## AlCaCuPd (space group R3m)
r2SCAN results
absorption cross section per particle volume (C_abs/V) for a small sphere immersed in water, 400 to 700 nm: 38 μm²/μm³
absorption cross section per particle volume (C_abs/V) for a small sphere immersed in water, 700 to 1350 nm: 4.9 μm²/μm³

## Ni4Sc5Y (space group P4/mmm)
r2SCAN results
absorption cross section per particle volume (C_abs/V) for a small sphere immersed in water, 400 to 700 nm: 21 μm²/μm³
absorption cross section per particle volume (C_abs/V) for a small sphere immersed in water, 700 to 1350 nm: 8.6 μm²/μm³

## La2Cu2Al3 (space group C2/m)
r2SCAN results
absorption cross section per particle volume (C_abs/V) for a small sphere immersed in water, 400 to 700 nm: 15 μm²/μm³
absorption cross section per particle volume (C_abs/V) for a small sphere immersed in water, 700 to 1350 nm: 5.3 μm²/μm³

## Co2RhZr5 (space group I4/mcm)
r2SCAN results
absorption cross section per particle volume (C_abs/V) for a small sphere immersed in water, 400 to 700 nm: 13 μm²/μm³
absorption cross section per particle volume (C_abs/V) for a small sphere immersed in water, 700 to 1350 nm: 4.0 μm²/μm³

## Fe4GaTa (space group F-43m)
r2SCAN results
absorption cross section per particle volume (C_abs/V) for a small sphere immersed in water, 400 to 700 nm: 12 μm²/μm³
absorption cross section per particle volume (C_abs/V) for a small sphere immersed in water, 700 to 1350 nm: 3.8 μm²/μm³

## ordered SrMg0.5Zn0.5Au (space group Ibam)
r2SCAN results
absorption cross section per particle volume (C_abs/V) for a small sphere immersed in water, 400 to 700 nm: 28 μm²/μm³
absorption cross section per particle volume (C_abs/V) for a small sphere immersed in water, 700 to 1350 nm: 6.1 μm²/μm³

## Ni8Pt (space group I4/mmm)
r2SCAN results
absorption cross section per particle volume (C_abs/V) for a small sphere immersed in water, 400 to 700 nm: 13 μm²/μm³
absorption cross section per particle volume (C_abs/V) for a small sphere immersed in water, 700 to 1350 nm: 3.3 μm²/μm³

## GeNiSc (space group Pnma)
r2SCAN results
absorption cross section per particle volume (C_abs/V) for a small sphere immersed in water, 400 to 700 nm: 15 μm²/μm³
absorption cross section per particle volume (C_abs/V) for a small sphere immersed in water, 700 to 1350 nm: 6.9 μm²/μm³

## Ir2NbZn (space group I4/mmm)
r2SCAN results
absorption cross section per particle volume (C_abs/V) for a small sphere immersed in water, 400 to 700 nm: 7.9 μm²/μm³
absorption cross section per particle volume (C_abs/V) for a small sphere immersed in water, 700 to 1350 nm: 3.4 μm²/μm³

## Ca5Mg6Sr (space group Cmmm)
r2SCAN results
absorption cross section per particle volume (C_abs/V) for a small sphere immersed in water, 400 to 700 nm: 35 μm²/μm³
absorption cross section per particle volume (C_abs/V) for a small sphere immersed in water, 700 to 1350 nm: 8.1 μm²/μm³

## Fe4HfMo (space group F-43m)
r2SCAN results
absorption cross section per particle volume (C_abs/V) for a small sphere immersed in water, 400 to 700 nm: 11 μm²/μm³
absorption cross section per particle volume (C_abs/V) for a small sphere immersed in water, 700 to 1350 nm: 3.2 μm²/μm³

## Ta3Ru5 (space group Pbam)
r2SCAN results
absorption cross section per particle volume (C_abs/V) for a small sphere immersed in water, 400 to 700 nm: 6.3 μm²/μm³
absorption cross section per particle volume (C_abs/V) for a small sphere immersed in water, 700 to 1350 nm: 3.8 μm²/μm³

## Hf2NbIn (space group P4/mmm)
r2SCAN results
absorption cross section per particle volume (C_abs/V) for a small sphere immersed in water, 400 to 700 nm: 11 μm²/μm³
absorption cross section per particle volume (C_abs/V) for a small sphere immersed in water, 700 to 1350 nm: 6.1 μm²/μm³

## CaCuSn (space group Pnma)
r2SCAN results
absorption cross section per particle volume (C_abs/V) for a small sphere immersed in water, 400 to 700 nm: 16 μm²/μm³
absorption cross section per particle volume (C_abs/V) for a small sphere immersed in water, 700 to 1350 nm: 9.0 μm²/μm³

## Au4LaSr3 (space group Im-3m)
r2SCAN results
absorption cross section per particle volume (C_abs/V) for a small sphere immersed in water, 400 to 700 nm: 35 μm²/μm³
absorption cross section per particle volume (C_abs/V) for a small sphere immersed in water, 700 to 1350 nm: 8.2 μm²/μm³

## Rh8SnSb2 (space group Immm)
r2SCAN results
absorption cross section per particle volume (C_abs/V) for a small sphere immersed in water, 400 to 700 nm: 13 μm²/μm³
absorption cross section per particle volume (C_abs/V) for a small sphere immersed in water, 700 to 1350 nm: 2.8 μm²/μm³